Computed values

RPBE on rescaled r²SCAN geometries gives a freestanding 0.62 nm thick membrane with (010) surface orientation, made of TiSi₂ [Fddd] (a < b < c, 9 atomic layers thick, both surfaces Si-terminated and cut 0.72 Å above the next Ti layer, ordered N adlayer of 4.9 atoms/nm² on the top surface) (remark: this method missed its lab check on elements' work functions; partly reconstructed from the ideal cut) a WF (avg. of top and bottom faces) of 4.92 eV.
rev-vdW-DF2 predicts that CH on Rh(100) (surface cell area 1.16 nm²) has a φ (coverage 10.3 nm⁻²) of 4.09 eV, a mean Bader charge per adsorbate at 10.3 per nm² of -0.37 e, a φ (coverage 12.0 nm⁻²) of 3.96 eV, a mean Bader charge per adsorbate at 12.0 per nm² of -0.35 e, a φ (coverage 13.8 nm⁻²) of 3.83 eV and a mean Bader charge per adsorbate at 13.8 per nm² of -0.34 e.
PBEsol on rescaled r²SCAN geometries gives a free-standing 1.93 nm thick (111) film of TaC [Fm-3m] (15 atomic layers, both faces Ta-terminated) (remark: this method missed its lab check on elements' work functions) a Φ of 4.82 eV.
rev-vdW-DF2//r²SCAN+rVV10 predicts that initially bare Mo(100), after adsorbing 5.1 Br per nm² (0.79 nm² cell) (remark: r2SCAN+rVV10 missed its lab check on level shifts; r2SCAN+rVV10's magnetism here may be an artefact) has a surface work function of 4.68 eV and a ΔΦ relative to the unmodified surface of 0.32 eV.
PBEsol on rescaled r²SCAN geometries gives a free-standing 1.17 nm diameter [100] nanowire of PtSi [Pnma] (40 atoms per repeat, as Pt20Si20) (remark: this method missed its lab check on elements' work functions; partly reconstructed from the ideal cut) a Φ of 4.72 eV.
rev-vdW-DF2 gives a CH adlayer on Al-terminated D0₂₃ ZrAl₃(110) (surface cell area 1.47 nm²) (remark: lies above a mixture of thinner and denser layers in rev-vdW-DF2) a φ (coverage 2.0 nm⁻²) of 4.32 eV and a mean Bader charge per adsorbate at 2.0 per nm² of -1.87 e.
r²SCAN on rescaled PBEsol geometries gives a freestanding 1.2 nm thick membrane with (111) surface orientation, made of Ni [Fm-3m] (6-atomic-layer-thick film) (remark: this method missed its lab check on elements' work functions) a Φ of 4.88 eV.
r²SCAN predicts that a freestanding 1.53 nm thick membrane with (111) surface orientation, made of Al₂Sc [Fd-3m] (13-atomic-layer slab, Al-terminated on both sides, unrelaxed spacing of 1.64 Å to the subsurface Sc layer) (remark: this method missed its lab check on elements' work functions) has a Φ of 4.35 eV.
rev-vdW-DF2 gives a N(CH₃)₂ adlayer on the Al/Cu-terminated (101) surface of θ-CuAl₂ (surface cell area 1.41 nm²) a φ (coverage 0.7 nm⁻²) of 4.26 eV, a mean Bader charge per adsorbate at 0.7 per nm² of -0.71 e, a φ (coverage 1.4 nm⁻²) of 3.97 eV, a mean Bader charge per adsorbate at 1.4 per nm² of -0.72 e, a φ (coverage 2.1 nm⁻²) of 3.73 eV and a mean Bader charge per adsorbate at 2.1 per nm² of -0.73 e.
PBEsol on rescaled r²SCAN geometries predicts that a freestanding 2.97 nm thick membrane with (110) surface orientation, made of AuAl₂ [Fm-3m] (14-atomic-layer-thick film) (remark: this method missed its lab check on elements' work functions) has a Φ of 4.60 eV.
r²SCAN predicts that a free-standing [100] NW (diameter 1.05 nm) of Al₃Hf [I4/mmm] (D0₂₂ phase, 20 atoms per 1D unit cell, Al₁₅Hf₅) (remark: this method missed its lab check on elements' work functions; partly reconstructed from the ideal cut) has a Φ of 4.03 eV.
r²SCAN+rVV10 gives ZrN(100) from a bare start, with 9.5 N per nm² substituted, each by 2 O (0.84 nm² surface cell) (remark: a rebuilt layer, which a real surface needn't reach; the slab may be too thin) a surface work function of 2.93 eV and a ΔΦ relative to the unmodified surface of 0.65 eV.
r²SCAN gives a freestanding 0.45 nm thick membrane with (100) surface orientation, made of HfN [Fm-3m] (2-atomic-layer-thick film) (remark: this method missed its lab check on elements' work functions) a Φ of 2.80 eV.
RPBE on rescaled r²SCAN geometries predicts that a freestanding 1.19 nm thick membrane with (111) surface orientation, made of Au [Fm-3m] (thickness: 5 atomic layers, adsorbate: Cl (ordered, top side only), coverage: 6.8 atoms/nm²) (remark: this method missed its lab check on elements' work functions) has a WF (avg. of top and bottom faces) of 5.56 eV.
PBEsol on rescaled r²SCAN geometries predicts that a freestanding 1.05 nm thick membrane with (11-20) surface orientation, made of Pd₂Al₃ [P-3m1] (5-atomic-layer-thick film) (remark: this method missed its lab check on elements' work functions) has a Φ of 4.78 eV.
RPBE on rescaled r²SCAN geometries gives a freestanding 1.47 nm thick membrane with (100) surface orientation, made of Cu₃Al [Pmmn] (setting with b longer than a, 7-atomic-layer film) (remark: this method missed its lab check on elements' work functions) a Φ of 4.62 eV.
rev-vdW-DF2//r²SCAN+rVV10 predicts that I-adsorbed TiN(100) (θ = 5.6 I/nm², initially adsorbate-free surface) (0.71 nm² surface cell) has a surface work function of 5.53 eV and a ΔΦ relative to the unmodified surface of 2.35 eV.
rev-vdW-DF2 gives an adlayer of atomic F on Al-terminated NiAl(100) (1.0 nm² cell) a φ (coverage 1.0 nm⁻²) of 4.55 eV, a mean Bader charge per adsorbate at 1.0 per nm² of -0.91 e, a φ (coverage 4.0 nm⁻²) of 4.73 eV, a mean Bader charge per adsorbate at 4.0 per nm² of -0.94 e, a φ (coverage 6.0 nm⁻²) of 4.24 eV and a mean Bader charge per adsorbate at 6.0 per nm² of -0.95 e.
rev-vdW-DF2//r²SCAN+rVV10 gives W(100) slab, initially bare, with F surface coverage of 20.0 atoms per square nanometre (0.80 nm² surface cell) (remark: a rebuilt layer, which a real surface needn't reach; r2SCAN+rVV10 missed its lab check on level shifts; r2SCAN+rVV10's magnetism here may be an artefact) a surface work function of 6.05 eV and a ΔΦ relative to the unmodified surface of 1.48 eV.
RPBE on rescaled r²SCAN geometries gives a freestanding 5.01 nm thick membrane with (100) surface orientation, made of Ir [Fm-3m] (26-atomic-layer-thick film) (remark: this method missed its lab check on elements' work functions) a Φ of 5.41 eV.
rev-vdW-DF2//r²SCAN+rVV10 gives Ru(10-10) slab, initially bare, with S surface coverage of 6.5 atoms per square nanometre (0.92 nm² surface cell) (remark: r2SCAN+rVV10 missed its lab check on level shifts; r2SCAN+rVV10's magnetism here may be an artefact) a surface work function of 5.18 eV and a ΔΦ relative to the unmodified surface of 0.17 eV.
RPBE on rescaled r²SCAN geometries predicts that a freestanding 0.38 nm thick membrane with (101) surface orientation, made of W₂N [I4₁/amd] (slab of 6 atomic layers with two tungsten-terminated surfaces, each cleaved 0.94 Å above the subsurface N/W layer) (remark: this method missed its lab check on elements' work functions) has a Φ of 4.07 eV.
PBEsol on rescaled r²SCAN geometries predicts that a freestanding 4.03 nm thick membrane with (110) surface orientation, made of OsAl [Pm-3m] (19-atomic-layer-thick film) (remark: this method missed its lab check on elements' work functions) has a Φ of 4.97 eV.
PBEsol on rescaled r²SCAN geometries predicts that a freestanding 1.13 nm thick membrane with (110) surface orientation, made of CoSi₂ [Fm-3m] (thickness: 6 atomic layers, adsorbate: N (ordered, top side only), coverage: 5 atoms/nm²) (remark: this method missed its lab check on elements' work functions) has a WF (avg. of top and bottom faces) of 5.24 eV.
rev-vdW-DF2 predicts that an adlayer of NH2 on Al/Ru-terminated RuAl(110) (1.01 nm² cell) (remark: lies above a mixture of thinner and denser layers in rev-vdW-DF2) has a φ (coverage 12.8 nm⁻²) of 2.54 eV and a mean Bader charge per adsorbate at 12.8 per nm² of -0.56 e.
RPBE on rescaled r²SCAN geometries predicts that a free-standing 0.67 nm thick (010) film of NiSi [Pnma] (4 atomic layers, with 3.5 Cl atoms/nm² adsorbed in an ordered layer on the top face) (remark: this method missed its lab check on elements' work functions) has a WF (avg. of top and bottom faces) of 4.86 eV.
PBEsol on rescaled r²SCAN geometries predicts that a freestanding 1.87 nm thick membrane with (110) surface orientation, made of OsSi [Pm-3m] (9-atomic-layer-thick film) (remark: this method missed its lab check on elements' work functions) has a Φ of 5.13 eV.
PBEsol on rescaled r²SCAN geometries predicts that a freestanding 0.44 nm thick membrane with (100) surface orientation, made of TaN [Fm-3m] (2-atomic-layer-thick film) (remark: this method missed its lab check on elements' work functions) has a Φ of 3.47 eV.
RPBE//r²SCAN+rVV10 predicts that Cu(100) slab, initially bare, with S surface coverage of 15.8 atoms per square nanometre (1.01 nm² surface cell) (remark: a rebuilt layer, which a real surface needn't reach; r2SCAN+rVV10 missed its lab check on level shifts) has a surface work function of 5.25 eV and a ΔΦ relative to the unmodified surface of 0.91 eV.
RPBE on rescaled r²SCAN geometries gives a free-standing 1.13 nm thick (10-10) film of VSi2 [P6222] (17 atomic layers, both faces Si-terminated and cut 0.64 Å above the next Si layer) (remark: this method missed its lab check on elements' work functions) a Φ of 4.31 eV.